Crystal	Space group	System	Method	Calculated band gap [eV]
In₂BP₃	I4̄m2	-2.4% biaxial strain in the (001) plane	DFT-r2SCAN	0.4